DFT results

Compound	Space group	Case	Method	Remark	Isotropic ⁷⁵As hyperfine coupling a [MHz]	Axial ⁷⁵As hyperfine coupling b (A∥ = a + 2b) [MHz]
zinc-blende GaAs	F-43m	Sn on Ga's site next to a vacancy of Ga, charge 0, spin 1, about Cs symmetry, nucleus: As with 4 Ga at 2.45 to 2.47 Å, 7.87 Å from the atom with the most spin, mean of 2 alike	DD-PBE0 on HSE06 geometries	probably depends on the cell's size; the isotropic part lacks core polarization	3.23	8.08
4H-carborundum	-	As_Si-B_C, 4H polytype, charge +1, spin 1/2, on the quasi-cubic site of C and the quasi-cubic site of Si, about C1 symmetry, nucleus: As with 3 C at 1.93 Å and 1 B at 1.94 Å, part of the defect, 1.94 Å from the atom with the most spin	HSE06	probably depends on the cell's size; the isotropic part lacks core polarization; in a test radical the isotropic part was over 25% off the all-electron value	-46.7	-1.47